- C4H10Cl3N2O2U (space group P-1, #2): r2SCAN+rVV10 stiffness matrix element C24 -0.9 GPa, stiffness matrix element C25 1.2 GPa, stiffness matrix element C26 2.5 GPa, stiffness matrix element C34 -2.3 GPa, stiffness matrix element C35 -0.8 GPa, stiffness matrix element C36 1.8 GPa
- Mg12Ba (space group I4/mmm, #139): r2SCAN meta-GGA color coordinate L* 93, CIELAB a* 0.00, CIE b* 0.00, CIELAB chroma C* 0.00
- IrFeBiO6 (space group P-31c, #163): HSE06 hybrid DFT max. abs. magnetic moment per Fe atom (within atomic spheres) 4.09 Bohr magnetons, max. abs. magnetic moment per Ir atom (within atomic spheres) 0.51 Bohr magnetons, max. abs. magnetic moment per O atom (within atomic spheres) 0.13 Bohr magnetons
- PdSiF6 (space group R-3, #148): r2SCAN meta-GGA modulus of rigidity (G) 31.1 GPa, Young's modulus (Y) 74.1 GPa, ν 0.19, calculated density 4.43 g cm⁻³, bulk modulus 37.9 GPa, universal anisotropy index A^U 4.8
- Al7PtSr2 (space group P-4m2, #115): r2SCAN meta-GGA Drude plasma energy ħΩ_p 4.47 eV, Fermi velocity vF (rms) 7.06 ×10⁵ m/s, ρ0λ product 18.5 ×10⁻¹⁶ Ω m², minimum plasma frequency 2.74 eV, plasma frequency along the direction where it is highest 5.12 eV, ρλ product along the best axis 14.6 ×10⁻¹⁶ Ω m²
- BaSr(CN2)Br2 (space group Cm): r2SCAN shifted to the HSE06 gap refractive index in the long-wavelength limit 1.81, optical dielectric constant 3.27, RI at 589 nm 1.84, birefringence in the long-wavelength limit 0.227, Δn at 589 nm 0.250, Abbe value 34
- C16H12Cl2N2S3 (space group C2/c, #15): r2SCAN+rVV10 shortest C–H bond length 1.08 Å, shortest C–N bond length 1.31 Å, dNN(C–C) 1.39 Å, shortest C–S bond length 1.73 Å, shortest C–Cl bond length 1.74 Å
- Pt4MgSr2Ge3 (space group P-4m2, #115): r2SCAN meta-GGA per-atom electron population of the occupied Pt(5d) states 9.2, occupied Pt 5d band centre relative to EF -3.60 eV, per-atom electron population of the occupied Ge(4s) states 1.6, occupied Ge 4s band centre relative to EF -9.06 eV, per-atom electron population of the occupied Ge(4p) states 3.1, occupied Ge 4p band centre relative to EF -3.65 eV
- Al3AuMg3Ge2 (space group P-62m, #189): r2SCAN meta-GGA wavelength of the reflectance dip 520 nm, minimum reflectance of the dip 57 %
- Hf2Sb (space group I4/mmm): r2SCAN meta-GGA per-atom electron population of the occupied Hf(5d) states 3.1, occupied Hf 5d band centre relative to EF -2.26 eV, per-atom electron population of the occupied Sb(5s) states 1.4, occupied Sb 5s band centre relative to EF -10.61 eV, per-atom electron population of the occupied Sb(5p) states 3.5, occupied Sb 5p band centre relative to EF -4.05 eV
- Pd13Bi3 (space group Amm2): r2SCAN meta-GGA ρλ along the worst axis 29.7 ×10⁻¹⁶ Ω m²
- Y(NH3)(BH4)3 (monoammine yttrium borohydride) (space group Cmc21, #36): r2SCAN+rVV10 principal EFG component Vzz at the N site -6.15 ×10²¹ V/m², N quadrupolar asymmetry parameter ηQ 0.11, magnitude of the N quadrupole coupling constant 3.04 MHz, maximum nitrogen nuclear quadrupole resonance (NQR) frequency 2.36 MHz, principal EFG component Vzz at the Y site -4.70 ×10²¹ V/m², Y quadrupolar asymmetry parameter ηQ 0.64